Computed values

NaCl-type SrO / DFT-PBEsol / direction-averaged optical dielectric constant: 3.886 / mean long-wavelength refractive index: 1.971 / birefringence n_∥ − n_⊥ relative to the optic axis: 0.000 [measured: electronic permittivity 3.31 (square of refractive index), refractive index 1.87 (at 589.3 nm, 293 K)]
PtN2 in Pa-3, +2.4% biaxial strain in the (001) plane / DFT-PBEsol (remark: doubtful) / direction-averaged optical dielectric constant: 21.84 / mean long-wavelength refractive index: 4.674
AgBr in P42/mnm / DFT-PBEsol (remark: doubtful) / direction-averaged optical dielectric constant: 4.618 / mean long-wavelength refractive index: 2.149 [measured: AgBr (Fm-3m): electronic permittivity 4.5, refractive index 2.179 (extrapolated to infinite wavelength)]
AlGa3Si2O10 in Pnn2 / DFT-r2SCAN / direction-averaged optical dielectric constant: 2.939 / mean long-wavelength refractive index: 1.714
Hf2PtNiGe2 in P-4m2 / DFT-PBEsol (remark: doubtful) / direction-averaged optical dielectric constant: 18.35 / mean long-wavelength refractive index: 4.284
BaPb2O3 in C2/c / DFT-PBEsol / direction-averaged optical dielectric constant: 5.782 / mean long-wavelength refractive index: 2.405
Sr2ScSbO6 in Fm-3m / DFT (LDA) / direction-averaged optical dielectric constant: 4.197 / mean long-wavelength refractive index: 2.049 / birefringence n_∥ − n_⊥ relative to the optic axis: 0.000
SrCa2Bi2 in P-3m1 / EV93 / direction-averaged optical dielectric constant: 9.115 / mean long-wavelength refractive index: 3.019
RbMg3ZnPAs2 in Pmm2 / DFT-PBEsol (remark: doubtful) / direction-averaged optical dielectric constant: 8.354 / mean long-wavelength refractive index: 2.890
MgCuVO4 in Cmcm / r2SCAN+D3(BJ)-ATM / direction-averaged optical dielectric constant: 5.453 / mean long-wavelength refractive index: 2.335
Cs2SnBrCl3I2 in Fmm2 / DFT-PBEsol (remark: doubtful) / direction-averaged optical dielectric constant: 3.751 / mean long-wavelength refractive index: 1.937
Ba3Lu4O9 in R32, under biaxial strain of -1% in the (0001) plane / r2SCAN+D3(BJ) / direction-averaged optical dielectric constant: 4.044 / mean long-wavelength refractive index: 2.011 / birefringence n_∥ − n_⊥ relative to the optic axis: 0.052
MgZn5S4Se2 in P3m1, +2% biaxial strain in the (0001) plane / r2SCAN+D3(BJ)-ATM / direction-averaged optical dielectric constant: 5.389 / mean long-wavelength refractive index: 2.321 / birefringence n_∥ − n_⊥ relative to the optic axis: -0.031
KLiO in Cmce, shear strain of +1.5% between the [100] and [010] directions / DFT-PBEsol / direction-averaged optical dielectric constant: 3.087 / mean long-wavelength refractive index: 1.757
KLiB2O4 in I-4 / DFT-r2SCAN / direction-averaged optical dielectric constant: 2.867 / mean long-wavelength refractive index: 1.693 / birefringence n_∥ − n_⊥ relative to the optic axis: -0.009
KInMoWO8 in P3m1 / DFT (LDA) / direction-averaged optical dielectric constant: 3.034 / mean long-wavelength refractive index: 1.742 / birefringence n_∥ − n_⊥ relative to the optic axis: -0.052
NaLi2Lu3S6 in C2/m / AK13 / direction-averaged optical dielectric constant: 4.471 / mean long-wavelength refractive index: 2.115
AgAlO2 in Pna21, shear strain of +2.4% between the [001] and [010] directions / r2SCAN+D4 / direction-averaged optical dielectric constant: 3.857 / mean long-wavelength refractive index: 1.964
Au2AsPS8 in C2 / DFT-PBEsol (remark: doubtful) / direction-averaged optical dielectric constant: 9.237 / mean long-wavelength refractive index: 3.039
MgBe2ZnSe2S2 in P2 / DFT-PBEsol / direction-averaged optical dielectric constant: 5.710 / mean long-wavelength refractive index: 2.389
Sr2AgAuO4 in C2/m / DFT-r2SCAN (remark: doubtful) / direction-averaged optical dielectric constant: 8.184 / mean long-wavelength refractive index: 2.861
NaLi2Ac3Sb3H3 in R3 / AK13 / direction-averaged optical dielectric constant: 9.302 / mean long-wavelength refractive index: 3.050
MoO3 in P63, under biaxial strain of -1.2% in the (10-10) plane / HLE16 / direction-averaged optical dielectric constant: 5.962 / mean long-wavelength refractive index: 2.442 [measured: unstrained MoO3 (Pnma): electronic permittivity 5.31, refractive index 2.3]
Ac2NSeI in C2/m / DFT-PBEsol / direction-averaged optical dielectric constant: 6.428 / mean long-wavelength refractive index: 2.535
Pb3S2I2 in C2/m / DFT-r2SCAN / direction-averaged optical dielectric constant: 7.354 / mean long-wavelength refractive index: 2.712
LiHSe in Cc / DFT-PBEsol / direction-averaged optical dielectric constant: 3.735 / mean long-wavelength refractive index: 1.933
BaAl2SnO6 in R-3 / DFT-PBEsol / direction-averaged optical dielectric constant: 3.231 / mean long-wavelength refractive index: 1.798 / birefringence n_∥ − n_⊥ relative to the optic axis: -0.045
Fr2ScInI6 in Fm-3m / DFT-PBEsol / direction-averaged optical dielectric constant: 5.073 / mean long-wavelength refractive index: 2.252 / birefringence n_∥ − n_⊥ relative to the optic axis: 0.000
Ca5AsP7 in Cm / DFT-PBEsol (remark: doubtful) / direction-averaged optical dielectric constant: 10.41 / mean long-wavelength refractive index: 3.226
SrCaZnTe3 in Cmcm / r2SCAN+D3(BJ) / direction-averaged optical dielectric constant: 6.552 / mean long-wavelength refractive index: 2.560
orthorhombic-I ZrO2 in Pbca / DFT-PBEsol / direction-averaged optical dielectric constant: 5.562 / mean long-wavelength refractive index: 2.358 [measured: ZrO2 (phase not stated): electronic permittivity 4.8 (from refractive index squared), refractive index 2.1 (at 633 nm)]
RbBrF6 in R-3m / DFT-PBEsol / direction-averaged optical dielectric constant: 2.353 / mean long-wavelength refractive index: 1.534 / birefringence n_∥ − n_⊥ relative to the optic axis: 0.034